DFT results

Task: estimate the HSE06 result for B11 TiAg (P4/nmm) (under +1.2% shear between [100] and [001]).
Answer: electronic density of states near the Fermi level (within about 0.2 eV) 0.304 states/eV per atom, mean Fermi velocity ⟨vF⟩ 4.310 10⁵ m/s, strain-induced change in total energy 0.465 meV/atom and shearing stress 0.707 GPa

Task: estimate the r2SCAN+D3(BJ) result for ZrPt2SSe5 (P3m1) (+2.25% uniaxial deformation along [0001]).
Answer: electronic density of states near the Fermi level (within about 0.2 eV) 0.104 states/eV per atom